Crystal & Space group & System & Theory & Remark & ΔE_sub [eV] \\
\hline
monoclinic Hg₂Cd₃Se₅ & Cm & point defect Mg_Cd (site 2 of 2), 1 in 9 & AM05 & doubtful: it includes the strain energy of another functional's geometry & -1.15 \\
orthorhombic CuYMg & Pbcm & point defect Al_Mg, 1 in 8 & AM05 & doubtful: it includes the strain energy of another functional's geometry & -0.69 \\
A15 Cr₃Ge & - & point defect W_Cr, 1 in 24 & MACE-MPA-0 (machine-learned potential) & - & 0.67 \\
orthorhombic PtMo₁₂Ge₃ & Pmmm & point defect As_Ge (site 2 of 2), 1 in 6 & GGA-PBEsol & - & 0.38 \\
tetragonal AlIn₄Mg₃Ba₂ & P4̄m2 & point defect Cd_In (site 3 of 3), 1 in 16 & r²SCAN+rVV10+SOC & doubtful: it includes the strain energy of another functional's geometry & 0.49 \\
tetragonal Al₅CoTa & P4/mmm & point defect Ru_Co, 1 in 4 & HSE & - & -1.15 \\
rhombohedral InCu₂Ba & R3̄m & point defect Sn_In, 1 in 8 & MACE-MPA-0 (machine-learned potential) & - & -0.41 \\
LiMnO2 & Fddd & Zn substituting for Li, 1 in 8 & HSE & - & 2.08 \\
monoclinic Sn₅Te₆ & C2/m & point defect Se_Te (site 1 of 2), 1 in 18 & HSE & - & -0.23 \\
triclinic PtBa₆As₂ & P1̄ & point defect Pd_Pt, 1 in 4 & vdW-DF2 & doubtful: it includes the strain energy of another functional's geometry & 0.85 \\
CrAu6In & P4/mmm & Co substituting for Cr, 1 in 4 & GGA-PBEsol & not the ground state & 0.51 \\
trigonal Pb₃Mg₃P₂TeO₁₄ & P321 & point defect As_P, 1 in 4 & MACE-MPA-0 (machine-learned potential) & - & 3.94 \\
monoclinic HgCd₄S₃Te₂ & Cm & point defect As_Te (next to 2 Cd and 2 Hg), 1 in 6 & r²SCAN+SOC & doubtful: it includes the strain energy of another functional's geometry & 1.08 \\
tetragonal Rh₅CrMg₂B₂ & P4/mbm & point defect C_B, 1 in 8 & GGA-PBEsol & not the ground state & 1.91 \\
tetragonal InAu₁₂Pd₃ & P4/mmm & point defect Fe_Pd (site 1 of 2), 1 in 6 & MACE-MPA-0 (machine-learned potential) & - & 1.00 \\
SrSn2Te3 & Pmc21 & In substituting for Sn (6-fold site), 1 in 8 & r²SCAN & - & -0.06 \\
hexagonal CaCsCO₃F & P6̄2m & point defect B_C (site 2 of 2), 1 in 6 & rMS-RPBEl & doubtful: it includes the strain energy of another functional's geometry & -0.20 \\
trigonal SnWS₄ & P3̄m1 & point defect Se_S (site 3 of 4), 1 in 24 & N12 & doubtful: it includes the strain energy of another functional's geometry & 0.10 \\
monoclinic Bi₂AgIrO₈ & P2/m & point defect Se_Bi, 1 in 4 & PET-OMAD-S (machine-learned potential) & - & 1.63 \\
hexagonal Rh₆CaAs₄ & P6̄m2 & point defect Si_As (9-fold site), 1 in 12 & GGA-PBEsol & - & -1.30 \\
tetragonal Sc₄BBi₂ & I4/mmm & point defect Si_Bi, 1 in 10 & SevenNet-l3i5 (machine-learned potential) & - & 0.60 \\
MnHgC4N4S4 & I-4 & As substituting for S, 1 in 8 & MACE-MPA-0 (machine-learned potential) & doubtful: it relaxed to a cell whose proportions differ from the given one's by over 8% & 1.07 \\
monoclinic SnGe₉Si₂ & Cm & point defect Ga_Ge (site 4 of 9), 1 in 27 & MS-PBEl & doubtful: it includes the strain energy of another functional's geometry & 0.25 \\
Pd2Te2SeS & - & Cl substituting for Se in a sheet, 1 in 4 & PET-MAD-S 1.6 (machine-learned potential) & doubtful: it includes the strain energy of another functional's geometry & -0.44 \\